Calculated properties

| formula | symmetry | method | ΔE_mix vs. Pm CaGeTe2 and Pm CaSnTe2 [meV per atom] |
|---|---|---|---|
| Ca3Sn2GeTe6 | P1 | r2SCAN | 0.571 |